Cu2MgIn2S5 (C2221) was studied in HSE, where its calculated direct gap Eg^dir equals 1.66 eV, its mass density equals 4.13 g/cm^3 and its formation energy with respect to competing phases equals 8 meV per atom.
In2AsP (#115) was studied in B3LYP, where its calculated direct gap Eg^dir equals 0.66 eV, its calculated band gap with SOC equals 0.57 eV, its mass density equals 4.93 g/cm^3 and its formation energy with respect to competing phases equals 7 meV per atom.
orthorhombic PtGe was studied in GGA-PBEsol, where its logarithmic average phonon frequency ω_log equals 10.9 meV and its λ⟨ω²⟩ equals 60 meV².
Within r2SCAN+rVV10, Li2MgGeTe4 (#82) is found to have a mass density of 4.17 g/cm^3, a formation energy with respect to competing phases of 25 meV per atom and an E_coh per atom of 3.09 eV per atom.
Ag2MgSiTe4 (#121) was studied in Boltzmann equation in r2SCAN, where its r2SCAN BTE coherent share of κ_lat at 300 K equals 7.48 %, its ratio of κL in the most conductive direction to that in the least conductive at 300 K (Boltzmann transport, r²SCAN) equals 1.39, its lowest directional κL at 300 K (r2SCAN, phonon BTE) equals 0.95 W/(m K), its mode-averaged phonon linewidth normalized by frequency at 300 K with the r2SCAN meta-GGA equals 3.9 % and its average lattice thermal conductivity at 300 K from the Boltzmann transport equation with r2SCAN equals 1.20 W/(m K).
Cd5Te4Se (I-4) was studied in r2SCAN+rVV10, without spin-orbit coupling, averaged at 300 K, over all directions, where its mean hole effective mass mh* equals 0.64 m_e.
Within G0W0 with spin-orbit coupling, xenotime-type LuAsO4 is found to have a calculated Eg of 7.00 eV.
Bi2RuO6 (#136) was studied in r²SCAN, where its cell volume per atom equals 13.8 Å^3/atom.